B3LYP-D4/C-PCM with no outer waters gives [NbO(H₃SiO₄)(OH)₃(H₂O)]- (solvent: water) (distorted octahedral, singlet, ligand bound by 1 O, protonated at O ×3; ligand, in any protonation state: silicate) a bond length from Nb to the ligand's O of 2.025 Å, a bond length from Nb to oxo of 1.745 Å, a shortest bond length from Nb to hydroxide of 1.984 Å, a longest bond length from Nb to hydroxide of 2.065 Å and a bond length from Nb to water of 2.584 Å.